{"compound": "C11H17FN8O3", "space_group": "P-1", "method": "r²SCAN+rVV10", "avg. Bader charge (C) [e]": 0.96, "avg. Bader charge (H) [e]": 0.27, "avg. Bader charge (O) [e]": -1.27, "avg. Bader charge (N) [e]": -1.33, "avg. Bader charge (F) [e]": -0.69}